Computed values

Formula & Symmetry & Method & Result \\
\hline
orthorhombic YZr$_{2}$Cu$_{4}$Ge$_{4}$ & Immm & r2SCAN & ħω_p (intraband, unscreened) 3.18 eV; smallest eigenvalue of the unscreened plasma frequency tensor 2.56 eV; lowest plasmon energy 16.41 eV; percentage of solar radiation absorbed by an opaque slab 48 %; visible transmittance T$_{vis}$ at a film thickness of 10 nm 21 %; energy width ΔE of the hyperbolic window 0.00 eV \\
Zr6PdSb2 & P-62m & r2SCAN & ħω_p (intraband, unscreened) 3.21 eV; smallest eigenvalue of the unscreened plasma frequency tensor 1.79 eV; lowest plasmon energy 16.54 eV; percentage of solar radiation absorbed by an opaque slab 44 %; visible transmittance T$_{vis}$ at a film thickness of 10 nm 24 %; energy width ΔE of the hyperbolic window 0.00 eV \\
monoclinic La$_{2}$RhPdZn & P2$_{1}$/m & r2SCAN & ħω_p (intraband, unscreened) 2.83 eV; smallest eigenvalue of the unscreened plasma frequency tensor 2.38 eV; lowest plasmon energy 11.68 eV; percentage of solar radiation absorbed by an opaque slab 43 %; visible transmittance T$_{vis}$ at a film thickness of 10 nm 26 %; energy width ΔE of the hyperbolic window 0.00 eV \\
hexagonal Ti$_{5}$Si$_{3}$C & P6$_{3}$/mcm & r2SCAN & ħω_p (intraband, unscreened) 3.10 eV; smallest eigenvalue of the unscreened plasma frequency tensor 2.58 eV; lowest plasmon energy 18.16 eV; percentage of solar radiation absorbed by an opaque slab 47 %; visible transmittance T$_{vis}$ at a film thickness of 10 nm 21 %; energy width ΔE of the hyperbolic window 0.00 eV \\
tetragonal Ca$_{3}$NbPd$_{12}$ & P4/mmm & r2SCAN & ħω_p (intraband, unscreened) 3.12 eV; smallest eigenvalue of the unscreened plasma frequency tensor 3.05 eV; lowest plasmon energy 8.95 eV; Q$_{LSP}$ (−ε′/ε″) at 633 nm 0.05; percentage of solar radiation absorbed by an opaque slab 44 %; visible transmittance T$_{vis}$ at a film thickness of 10 nm 24 % \\
Mg2Ga2Al3 & C2/m & r2SCAN & ħω_p (intraband, unscreened) 6.60 eV; smallest eigenvalue of the unscreened plasma frequency tensor 5.50 eV; lowest plasmon energy 14.13 eV; Q$_{LSP}$ (−ε′/ε″) at 633 nm 0.33; percentage of solar radiation absorbed by an opaque slab 26 %; visible transmittance T$_{vis}$ at a film thickness of 10 nm 8 % \\
hexagonal ordered V$_{2}$Ge$_{0.5}$Si$_{0.5}$N & P$\bar{6}$m2 & r2SCAN & ħω_p (intraband, unscreened) 3.34 eV; smallest eigenvalue of the unscreened plasma frequency tensor 2.49 eV; lowest plasmon energy 17.17 eV; Q$_{LSP}$ (−ε′/ε″) at 633 nm 0.36; percentage of solar radiation absorbed by an opaque slab 39 %; visible transmittance T$_{vis}$ at a film thickness of 10 nm 30 % \\
Pd4Cu5Al & P-1 & r2SCAN & ħω_p (intraband, unscreened) 6.03 eV; smallest eigenvalue of the unscreened plasma frequency tensor 5.28 eV; Q$_{LSP}$ (−ε′/ε″) at 633 nm 0.54; percentage of solar radiation absorbed by an opaque slab 33 %; visible transmittance T$_{vis}$ at a film thickness of 10 nm 26 %; energy width ΔE of the hyperbolic window 0.00 eV \\